Computed values

cubic HfN [Fm-3m, no. 225], V_Hf–Br complex, Br coordination: 6 N + 4 Hf / r2SCAN meta-GGA / Bader charge on Br -0.61 e / Br Bader volume 17.8 Å^3
clean (110) surface of tantalum, Br atom (bonded to 4 Ta of the surface) of reacted HBr (split into Br (on Ta) and H (on Ta)), adsorbed at a surface density of 0.81 × 10¹⁴ per cm² / r2SCAN on r2SCAN+rVV10 geometries (remark: other products may be lower) / Bader charge on Br in the ground state -0.64 e / Bader charge of Br with the core hole (hole charge included) -0.12 e / number of electrons gained by the adsorbate on core-hole formation from Bader analysis, which overestimates the charge transfer 0.48
clean (111) surface of iridium, Br atom (bonded to Ti) of intact adsorbed TiBr4, adsorbed at a surface density of 0.98 × 10¹⁴ per cm² / r2SCAN on r2SCAN+rVV10 geometries / Bader charge on Br in the ground state -0.52 e / Bader charge of Br with the core hole (hole charge included) 0.05 e / number of electrons gained by the adsorbate on core-hole formation from Bader analysis, which overestimates the charge transfer 0.68